crystal  system  theory  remark  result
Si diffusion along the coincidence interface of Rh(111) with Ti-terminated TiN(111)  matched at 16:13 surface cells, rotated by 13.9°, TiN strained by -0.4% and -0.4%  RPBE  the same calculation in r2SCAN missed its lab check; an idealized interface  segregation energy referenced to the solute's lowest-energy site in bulk Rh (negative values favor segregation) 0.01 eV
N diffusion along the Rh(111)/Ta-terminated WC-type TaN(0001) coincidence interface  matched at 16:13 surface cells, rotated by 13.9°, TaN strained by 1.5% and 1.5%  r2SCAN  this method missed its lab check; an idealized interface  segregation energy referenced to the solute's lowest-energy site in bulk Rh (negative values favor segregation) -2.34 eV
Zn diffusion along the coincidence interface between Rh (111) and the Al-terminated (0001) face of α-Al2O3  matched at 3:1 surface cells, rotated by 30°, Al2O3 strained by -2.2% and -2.2%  r2SCAN  this method missed its lab check; an idealized interface; the cell's two interfaces act on each other across the thin layer  segregation energy referenced to the solute's lowest-energy site in bulk Rh (negative values favor segregation) -0.29 eV
O impurity at the fcc Rh Σ9 (114)[1-10] symmetric tilt GB  0.82 solute atoms per nm²  RPBE  the same calculation in r2SCAN missed its lab check  segregation energy at the most stable site, relative to the most stable site in bulk Rh (negative = bound) -1.13 eV